Simulation summary

Compound  Space group  System  Theory  Result
TiTa  P4/mmm  neutral Ti-on-Ta antisite (8-fold site), 32-atom cell  PBEsol  mean density of states in a window of roughly ±0.4 eV centred on E_F 1.677 states/eV per atom
Sn3Ni3CaBa2Ge6  Fmm2, No. 42  -  rMS-RPBEl  mean density of states in a window of roughly ±0.4 eV centred on E_F 0.399 states/eV per atom
Ta2Hf3S5Se5  P3m1, No. 156  -  HSE06+D3(BJ)  mean density of states in a window of roughly ±0.4 eV centred on E_F 0.265 states/eV per atom
TaNbSi3C5  P3m1, No. 156  N_C (site 3 of 5), 20% N doping  LDA  mean density of states in a window of roughly ±0.4 eV centred on E_F 0.312 states/eV per atom
CuF3  Im-3, No. 204  -  r2SCAN  mean density of states in a window of roughly ±0.4 eV centred on E_F 0.357 states/eV per atom
CoAl7Ir8  Cmmm, No. 65  middle pair  HISS  mean density of states in a window of roughly ±0.4 eV centred on E_F 0.077 states/eV per atom; spin polarization around the Fermi energy 4.77 %; net spin magnetic moment per cell 5.579 μ_B; highest spin magnetic moment among all atomic sites 2.458 μ_B
CaAg4P2  P42/mnm  -  SCAN  mean density of states in a window of roughly ±0.4 eV centred on E_F 0.156 states/eV per atom
GaRuSc  P-62m, No. 189  neutral Va_Ga (next to 6 Ru and 3 Sc), 27-atom supercell  HSE06  mean density of states in a window of roughly ±0.4 eV centred on E_F 0.426 states/eV per atom